Calculated properties

perovskite BaZrO3 with 4 Sn for Zr in 8 formula units (one quasi-random cell, stress-free, space group P2/m) was studied in GGA-PBEsol (remark: not checked against measurements; its symmetry isn't settled), where its lowest zone-center optical phonon frequency of the 40-atom cell without LO-TO splitting equals 8 cm⁻¹ and its frequency of the highest zone-center optical mode (40 atoms per cell, no LO/TO splitting) equals 791 cm⁻¹.